## otherwise hydrogen-covered silicon (110) face, band of the Si-H stretch of SiH bonded to three Si (2 modes per cell) at the reacting site before the step Si2H5* → SiH* + SiH4(g) (at two bonded surface atoms (Si-Si2H5 and Si-H)), A_cell = 1.3 nm²
rev-vdW-DF2 results
remark: not checked against measurements
IR intensity per cell with the field normal to the surface: 12 km/mol